{"formula": "ZnAlPSe", "sg": "R3m", "case": "P vacancy", "xc": "r2SCAN with HSE06 band edges", "remark": "further charges may be stable", "ZPL energy for hole capture by the 0 charge state [eV]": 1.48, "relaxation energy for hole capture in charge state 0 [eV]": 0.52, "avg. phonon energy (h⁺ capture at q = 0) [meV]": 25, "Huang–Rhys factor (lower bound) for hole capture in the 0 charge state": 20.7, "classical barrier ΔEb for non-radiative hole capture in the 0 charge state [eV]": 0.44, "luminescence band maximum for radiative capture of a hole by the defect with charge 0 [eV]": 0.96}
{"formula": "ScAlTeO6", "sg": "P-31c", "case": "Al(Te)", "xc": "r2SCAN with HSE06 band edges", "remark": "further charges may be stable", "zero-phonon line for electron capture in charge state -2 [eV]": 2.84, "relaxation energy for electron capture in charge state -2 [eV]": 1.39, "⟨ħω⟩ (e⁻ capture, initial q = -2) [meV]": 61, "Huang–Rhys factor S (lower bound, electron capture, q = -2)": 22.7, "classical electron capture barrier for charge state -2 [eV]": 0.38, "PL band maximum ħω_max for radiative capture of a CBM electron in charge state -2 [eV]": 1.45}
{"formula": "2H-MoTe2", "case": "Mo(Te)", "xc": "r2SCAN+rVV10 with HSE06 band edges", "ZPL energy for hole capture by the -1 charge state [eV]": 0.66, "relaxation energy for hole capture in charge state -1 [eV]": 0.14, "avg. phonon energy (h⁺ capture at q = -1) [meV]": 18, "Huang–Rhys factor (lower bound) for hole capture in the -1 charge state": 7.6, "classical barrier ΔEb for non-radiative hole capture in the -1 charge state [eV]": 0.51, "luminescence band maximum for radiative capture of a hole by the defect with charge -1 [eV]": 0.53}
{"formula": "Cs3AsS4", "sg": "Pnma", "case": "V(Cs), 4c (0.16, 0.25, 0.09)", "xc": "r2SCAN+rVV10 with HSE06 band edges", "remark": "further charges may be stable", "zero-phonon line for electron capture in charge state 0 [eV]": 2.38, "relaxation energy for electron capture in charge state 0 [eV]": 0.98, "⟨ħω⟩ (e⁻ capture, initial q = 0) [meV]": 28, "Huang–Rhys factor S (lower bound, electron capture, q = 0)": 34.4, "classical electron capture barrier for charge state 0 [eV]": 0.51, "PL band maximum ħω_max for radiative capture of a CBM electron in charge state 0 [eV]": 1.40}